r²SCAN gives a dilute Cu solute in α-Ta5Si3 in I4/mcm a heat of solution of Cu of -0.65 eV, a heat of solution of Cu at saturation of -0.59 eV, a change of volume by one atom of Cu of -0.1 Å³ and an excess of the heat at saturation over that from the element of 0.06 eV.
HSE predicts that Zn10Pt3O16 in Pmmm has a volume of 11.0 Å³ per atom.
r²SCAN gives the (100) face of BaSrSiO4 in Pnma a surface energy of 0.82 J/m².
r²SCAN gives Ru3Al2Si in Cmmm a mean energy of a set of vacancies of 2.21 eV.
LDA gives YPb2Ge in Cmcm an energy of formation of -0.44 eV per atom.
r²SCAN predicts that the (10-14) face of ScAlO3 in R3c has a surface energy of 1.80 J/m².
r²SCAN gives AcAsS in Pnma a shear modulus of 39 GPa and a Young's modulus of 99 GPa.
r2SCAN+rVV10 gives Cs5BiHfO3 in P21/m a bulk modulus of 21 GPa.
r²SCAN predicts that CaZrSb2 in Fd-3m has an energy of formation of -0.99 eV per atom.
r²SCAN gives NaLi4Mg4Zn5BeAl5Te20 in I-4 a net moment of 0.00 μB per atom.
r²SCAN gives the (100) face of AcCoSi3 in I4mm (non-spin-polarized) a surface energy of 1.15 J/m².
HSE predicts that La3Sc5O12 in Pm has a net moment of 0.00 μB per atom.
GGA-PBEsol predicts that the (110) face of Ba2Sb in I4/mmm (remark: perhaps lowered by a distortion) has a surface energy of 0.37 J/m².
r2SCAN+rVV10 gives CsInF3 in Fm-3m a net moment of 0.00 μB per atom.
HSE predicts that SrHfSiO5 in C2/c has a theoretical least direct gap of 6.51 eV, a density of 5.79 g/cm³ and an energy above competing phases of 12 meV/atom.
r2SCAN+rVV10 gives Cs4NaBiNbO3 in Cmc21 a net moment of 0.00 μB per atom.
GGA-PBEsol gives LaYSeS in R3m a volume of 23.9 Å³ per atom.
r²SCAN gives W5Re2Ge2 in I4/mmm a volume of 15.3 Å³ per atom.
r2SCAN+rVV10 gives Nb3SeS3 in P63/m a bulk modulus of 90 GPa.
r²SCAN gives PbS2 in I4/mcm a shear modulus of 25 GPa and a Young's modulus of 65 GPa.
r²SCAN gives the (100) face of Nb4Rh17Te4 in C222 an adsorption energy of whole H2O in r2SCAN of -0.30 eV.
r2SCAN+rVV10 predicts that the (0001) surface of W3Mo22S47 in P31m has a surface energy of 0.20 J/m².
HSE gives normal spinel Mg2TiO4 a net moment of 0.00 μB per atom.
r²SCAN predicts that LiNi8Ga3O16 in Pm has a largest atomic moment of 1.70 μB and a lead of parallel spins over the best other order of -47 meV per magnetic atom.